Computed values

Within r2SCAN+U shifted to the HSE06 gap, calcium manganese oxide (Ca5Mn8O13) (space group R3m) is found to have a direct absorption edge (α = 1 μm⁻¹) of 3.90 eV, a calculated onset energy in excess of the band gap Eg of 0.78 eV, a direct absorption edge (α = 10 μm⁻¹) of 4.91 eV, an optical absorption coefficient for vertical transitions at a wavelength of 589 nm of 0.00 per μm and an ideal solar cell efficiency for a 0.5 μm thick absorber with direct absorption only of 0.7 %.

Within r2SCAN+rVV10 shifted to the HSE06 gap, C8H2CdCl2O4 (space group P21/c) is found to have a direct absorption edge (α = 1 μm⁻¹) of 3.89 eV, a calculated onset energy in excess of the band gap Eg of 0.04 eV, a direct absorption edge (α = 10 μm⁻¹) of 4.24 eV, an optical absorption coefficient for vertical transitions at a wavelength of 589 nm of 0.00 per μm and an ideal solar cell efficiency for a 0.5 μm thick absorber with direct absorption only of 0.1 %.

LiZnPSe4 (space group I-4) was studied in r2SCAN+rVV10 shifted to the HSE06 gap, where its direct absorption edge (α = 1 μm⁻¹) equals 3.16 eV, its calculated onset energy in excess of the band gap Eg equals 0.55 eV, its direct absorption edge (α = 10 μm⁻¹) equals 3.55 eV, its optical absorption coefficient for vertical transitions at a wavelength of 589 nm equals 0.00 per μm and its ideal solar cell efficiency for a 0.5 μm thick absorber with direct absorption only equals 2.7 %.

Na2(SH)I (space group P21/m) was studied in r2SCAN shifted to the HSE06 gap, where its direct absorption edge (α = 1 μm⁻¹) equals 4.56 eV, its calculated onset energy in excess of the band gap Eg equals 0.03 eV, its direct absorption edge (α = 10 μm⁻¹) equals 5.48 eV, its optical absorption coefficient for vertical transitions at a wavelength of 589 nm equals 0.00 per μm and its ideal solar cell efficiency for a 0.5 μm thick absorber with direct absorption only equals 0.0 %.